Simulation summary

According to DFT (r2SCAN), amorphous Zr67Ti21Hf12 oxide (remark: a learned potential made the glass) has a static dielectric constant ε_0 of 23.623.

At the DFT (r2SCAN) level, a-Ti₀.₅₃Nb₀.₄₇O₂.₂₃ (remark: a learned potential made the glass) shows a static dielectric constant ε_0 of 26.398.

At the DFT (r2SCAN) level, amorphous silicon boron aluminum oxynitride (B/(Si+B+Al) = 0.12, Al/(Si+B+Al) = 0.1, N/(N+O) = 0.16) (remark: a learned potential made the glass) shows a static dielectric constant ε_0 of 4.444.

At the DFT (r2SCAN) level, amorphous Si81Sr19 oxynitride with 56% N (remark: a learned potential made the glass) shows a static dielectric constant ε_0 of 8.593.

According to DFT (r2SCAN), amorphous In46Sn29Si25 oxide (remark: a learned potential made the glass) has a static dielectric constant ε_0 of 12.852.

According to DFT (r2SCAN), a-Si–N (74 at.% Si and 26 at.% N, 2.535 g/cc) (remark: a learned potential made the glass) has a static dielectric constant ε_0 of 14.030.

At the DFT (r2SCAN) level, amorphous Zn55Sn27In12Ga6 oxide (remark: a learned potential made the glass) shows a static dielectric constant ε_0 of 14.618.

According to DFT (r2SCAN), amorphous La30Zr27Ta25Al18 oxide (remark: a learned potential made the glass) has a static dielectric constant ε_0 of 20.619.

At the DFT (r2SCAN) level, a-Zn₀.₇₄Sn₀.₁₉Ge₀.₀₇O₁.₂₆ (remark: a learned potential made the glass) shows a static dielectric constant ε_0 of 12.767.

At the DFT (r2SCAN) level, a-Hf₀.₆₈Y₀.₁₇Mg₀.₁₅O₁.₇₇ (remark: a learned potential made the glass) shows a static dielectric constant ε_0 of 18.763.

At the DFT (r2SCAN) level, amorphous Hf76Zr18Y6 oxide (remark: a learned potential made the glass) shows a static dielectric constant ε_0 of 20.716.

At the DFT (r2SCAN) level, a-Si₀.₆₆Zr₀.₂₃Zn₀.₁₁O₁.₈₉ (remark: a learned potential made the glass) shows a static dielectric constant ε_0 of 6.991.

At the DFT (r2SCAN) level, a-Ge₀.₄Te₀.₃₁S₀.₂₉ (remark: a learned potential made the glass) shows a static dielectric constant ε_0 of 17.912.

According to DFT (r2SCAN), amorphous Ge35S65 (remark: a learned potential made the glass) has a static dielectric constant ε_0 of 6.979.

According to DFT (r2SCAN), amorphous In47Ga37Zn16 oxide (remark: a learned potential made the glass) has a static dielectric constant ε_0 of 13.953.

At the DFT (r2SCAN) level, amorphous silicon lanthanum boron oxynitride (La/(Si+La+B) = 0.16, B/(Si+La+B) = 0.06, N/(N+O) = 0.44) (remark: a learned potential made the glass) shows a static dielectric constant ε_0 of 9.364.

According to DFT (r2SCAN), amorphous Hf66Si34 oxide (remark: a learned potential made the glass) has a static dielectric constant ε_0 of 11.991.

According to DFT (r2SCAN), amorphous silicon aluminum oxynitride (Al/(Si+Al) = 0.16, N/(N+O) = 0.62) (remark: a learned potential made the glass) has a static dielectric constant ε_0 of 7.280.

According to DFT (r2SCAN), amorphous Sb22As20S32Se26 (remark: a learned potential made the glass) has a static dielectric constant ε_0 of 19.614.

At the DFT (r2SCAN) level, a-Ge₀.₂₂As₀.₂₇Te₀.₅₁ (remark: a learned potential made the glass) shows a static dielectric constant ε_0 of 23.925.

At the DFT (r2SCAN) level, a-Zr₀.₈₅Ti₀.₁₅O₂ (remark: a learned potential made the glass) shows a static dielectric constant ε_0 of 25.426.

According to DFT (r2SCAN), amorphous Sn43In39Ga18 oxide (remark: a learned potential made the glass) has a static dielectric constant ε_0 of 14.663.

According to DFT (r2SCAN), amorphous In74Si18Sn8 oxide (remark: a learned potential made the glass) has a static dielectric constant ε_0 of 15.106.

According to DFT (r2SCAN), amorphous Nb59Ti24Ta11Ba6 oxide (remark: a learned potential made the glass) has a static dielectric constant ε_0 of 23.324.